First-principles data

amorphous Ga-Zn-O with Ga:Zn = 5:1, Ga atom (bonded to 5 O; 3.78 Å from the defect) at an O vacancy (charge 0; the missing O was bonded to 3 Ga; nearest metals Ga at 1.4 Å, Ga at 1.6 Å, Ga at 2.6 Å, Ga at 3.3 Å and Ga at 3.3 Å)
functional: r²SCAN
remark: such values missed their lab check; a learned potential made the glass; includes a lasting rearrangement of the glass
⁷¹Ga quadrupolar coupling constant C_Q: -8.7 MHz
asymmetry η_Q of the quadrupole coupling tensor: 0.76

amorphous In-Ga oxide (In:Ga = 1:5), Ga atom (bonded to 5 O; to 4 O without the defect; 2.46 Å from the defect) at interstitial H (charge -1; as H on metal; nearest metals In at 1.8 Å, Ga at 2.5 Å, Ga at 2.7 Å, Ga at 2.9 Å and Ga at 3.0 Å)
functional: LAK on r2SCAN geometries
remark: such values missed their lab check; a learned potential made the glass; usually not the lowest form at this charge
⁷¹Ga quadrupolar coupling constant C_Q: -21.0 MHz